Calculated properties

| compound | space group | functional | remark | mixing energy relative to Na2TlPO4 and K2TlPO4 in the I-42m structure [meV/atom] |
|---|---|---|---|---|
| TlNaKPO4 | I-4 | HSE | doubtful: the cell and its end members may not have kept one structure | -7.053 |